formula, space group, theory, formation energy [eV/atom]
CuZn2AlSe4, #121, DFT (r2SCAN), -0.80